DFT results

compound & space group & system & functional & remark & result \\
\hline
4-atom In cluster on a single sheet of h-BN & - & unreacted with the surface & r2SCAN+rVV10 & this method missed its lab check & energy of the heaped or upright form less the flat-lying form 0.48 eV \\
single-layer HfSe2 stacked on polar single-layer CuInP2Se6 & - & √3×√3 supercell stacked on 1×1 with a 30° rotation, lattice mismatch taken up by the polar layer, whose dipole points away from the HfSe2 on its side without Cu & rev-vdW-DF2 & not checked against measurements & valence band maximum relative to the vacuum above -5.684 eV; conduction band minimum relative to the vacuum above -5.193 eV \\
m-ZrO2(010) with TiN(001) top and bottom electrodes and 5.5 additional O atoms per nm² & - & O atom (bonded to 1 Al at 1.85 Å and 3 Zr at 2.27 to 2.29 Å; bonded to the added Al; 4.4 Å into the monoclinic ZrO2(010) from the electrode's outer plane) at Al on Zr's site (3.4 Å into the monoclinic ZrO2(010) from the electrode's outer plane) in a stack & PBEsol ΔSCF on r2SCAN geometries & atoms' shifts narrowly missed their lab check; one small model of the interface; includes a wider rearrangement of the stack; atoms move off their sites; the oxide's binding energies are probably too high & core-level O 1s binding energy (from the Fermi level, calibrated to one measured line) 531.00 eV \\
monoclinic GaAl7N8 & Cm & Ni-on-Ga substitution, ordered phase of the alloy & DD-RSH-CAM & - & distance from the Ni atom to its nearest neighbour, N (charge +1) 1.88 Å; displacement of the Ni atom from the lattice site (charge +1) 0.10 Å; distance from the Ni atom to its nearest neighbour, N (charge 0) 1.92 Å; displacement of the Ni atom from the lattice site (charge 0) 0.01 Å; distance from the Ni atom to its nearest neighbour, N (charge -1) 2.02 Å; displacement of the Ni atom from the lattice site (charge -1) 0.03 Å \\
single N-for-O substitution in a low-density model of amorphous InGaZnO4 at 5.53 g/cm³ & - & charge 0, with N bonded to Zn at 1.89 Å, Ga at 1.92 Å, Zn at 1.97 Å & r2SCAN meta-GGA & a learned potential made the glass & Bader charge of that N -1.17 e \\
surface reaction CH3N(C)CH2* + O* ⟶ CH3N(C)CH* + OH* on the W(110) slab & - & - & r2SCAN+rVV10//rev-vdW-DF2 & not checked against measurements & reaction energy (each species adsorbed separately) 0.78 eV \\
β-Si3N4(0001) surface with 6.0 NH2/nm² and 6.0 NH/nm² & - & reaction N-H* + SiH2I2 → N-SiHI2* + H2 (first ligand exchange), A_cell = 1.50 nm² & HSE06-D3(BJ)//r2SCAN+rVV10 & r2SCAN+rVV10 missed its lab check on barriers & activation barrier (from the adsorbed state) 1.50 eV; transition-state energy (relative to the separated reactants) 0.62 eV; reverse barrier (from the adsorbed products) 1.89 eV; overall barrier (largest rise from any state to a later one, desorption included) 1.50 eV \\
gas-phase dissociation ReO2Me → Re(O)Me + O & - & - & ωB97M-V//ωB97X-D3(BJ) & not checked against measurements & bond dissociation energy at 0 K 6.69 eV \\
thermal ALD of NiSi on Ni/Si-terminated NiSi(111) from Ni(tmeda)Cl2, then SiH3Cl & - & doses: 10 Pa for 2 s then 100 Pa for 10 s, with 5 s purges, tmeda: tetramethylethylenediamine & a mean-field microkinetic model on r2SCAN+rVV10//rev-vdW-DF2 (worse than guessing on published processes) & this model missed its lab check; growth from the precursor alone may be false; the model has no sink for the precursor's carbon, so any that stays limits growth; some by-products' volatility is assumed; the precursor may be bound too weakly, as this method favours another spin; self-limited growth; the amount may depend on the film's assumed reach & net Ni growth per cycle (400 °C) 7.7 atoms/nm²; net Si growth per cycle (400 °C) 7.7 atoms/nm² \\
isolated neutral C–Al diatomic system & - & lowest of the calculated electronic states & scalar-relativistic r2SCAN & - & highest occupied orbital energy (0.7 Å apart) -6.74 eV; highest occupied orbital energy (0.8 Å apart) -6.72 eV; highest occupied orbital energy (0.9 Å apart) -6.77 eV; highest occupied orbital energy (1 Å apart) -6.89 eV; highest occupied orbital energy (1.1 Å apart) -6.47 eV; highest occupied orbital energy (1.2 Å apart) -6.00 eV \\
H3O⁺-assisted In–P bond oxidation by H2O2 in aqueous solution for the In(OH)2(H2O)-PH2 cluster model of InP & - & stepwise oxidation mechanism, with 3 additional explicit waters, etchant as a preformed complex at 1 M & r2SCAN-D4/SMD//B3LYP-D4 & this method missed its lab check; includes the metal's uptake of water; the metal may hold too few waters & Gibbs energy of the fourth transition state relative to the separated reactants (In-P breaks, 25 °C) -332.2 kJ/mol; Gibbs energy of the product complex relative to the separated reactants (25 °C) -375.1 kJ/mol \\
cubic Rh & Fm-3m & free-standing (100) nanofilm (thickness 0.76 nm), 4 atomic planes, ordered array of 6.9 O adatoms per nm² on the upper surface, at 300 K, current flow in the [011] direction & r2SCAN meta-GGA & not checked against measurements & ballistic conductance per width 12.8 G₀/nm; ballistic conductance per cross-sectional area 1.31 ×10¹⁵ S/m²; ratio to the bulk's ballistic conductance per area 0.565; ratio to the bulk's conductivity (at the same constant relaxation time) 0.347 \\
zincblende SiC & - & Rh-on-Si substitution, net charge +1 per defect, number density 1 x 10^20/cm^3, scattering by free charge carriers excluded & r2SCAN + T-matrix and Boltzmann transport & this method missed its lab check on dopants that give free carriers; the defect's scattering is probably a little low; may not be converged in the phonon mesh & lattice thermal conductivity at 300 K (with only the defect's force-constant change) 354 W/(m K) \\
Ca adatom on a free-standing 1H-MoS2 monolayer with a nearest-neighbour S divacancy in the top layer & - & adsorption from the upper side, relaxed & r2SCAN+rVV10 & this method missed its lab check & height above the sheet's mid-plane 2.56 Å \\
adsorbed RuO4 on Ru(10-15) & - & - & detailed balance with unit sticking on rev-vdW-DF2 & this method missed its lab check on binding energies & log10 of the desorption rate constant in s⁻¹ (200 °C) -52.1; log10 of the desorption rate constant in s⁻¹ (300 °C) -40.0; log10 of the desorption rate constant in s⁻¹ (400 °C) -31.6 \\
La-doped layered hexagonal GaN (8.33% of cation sites, layers held flat) & - & epitaxial constraint: wurtzite-phase (0001), biaxial strain 0%, single quasirandom configuration, Ga44La4N48 & DFT (PBEsol) & not checked against measurements & energy relative to the wurtzite film 480.0 meV per formula unit \\